Computed values

Crystal	Space group	Case	Functional	Remark	Result
Sn$_{5}$GeSe$_{6}$	C2/m, #12	(010) surface plane, film 12.5 angstroms in thickness	BEEF-vdW	-	electron affinity 3.97 eV
RuCo2PtAl4	C2/m	Ni substituting for Co, 1 in 8	vdW-DF	doubtful: it includes the strain energy of another functional's geometry	substitutional energy -0.11 eV
ZrSnS$_{4}$	-	2D sheet	MS-B86bl	-	IP 6.69 eV
KYRuH$_{6}$	F$\bar{4}$3m, #216	Ba-on-K substitution, on 1 of 8 sublattice sites	PET-OMat-S (machine-learned potential)	-	substitutional energy -0.68 eV